{"compound": "CuTeSe", "space_group": "No. 198", "system": "Se-site P (P_Se), doped with 25% phosphorus", "method": "rSCAN", "D(E) averaged from about 0.4 eV below to about 0.4 eV above E_F [states/eV per atom]": 0.614}